free-standing HfO2 slab (parent phase: polar orthorhombic Pca21, orientation: (100), cation layers: 6), c-axis polarization, NH-for-O substitution on both sides of the slab (2 per side, cell area 25 Å²) / PBEsol on r2SCAN+rVV10 geometries (remark: not checked against measurements) / surface formation energy (mean of both faces, relative to the crystal and free NH3 and H2O at 0 K): 2.84 J/m² / excess energy over the bulk monoclinic (P21/c) polymorph and free NH3 and H2O molecules at 0 K: 806.8 meV per cation / energy of the parent bulk crystal relative to the bulk monoclinic (P21/c) phase: 60.0 meV per cation / total-energy change per substitution of NH for O on the bare film, with uptake of NH3 and release of H2O (negative when energetically favoured): 0.953 eV